| Compound | Space group | Theory | net magnetic moment μ [μ_B/atom] |
|---|---|---|---|
| Ta3WCoNi3B4 | Pm | r2SCAN | 0.00 |
| triclinic As2BaO5Zn | P-1, no. 2 | r2SCAN | 0.00 |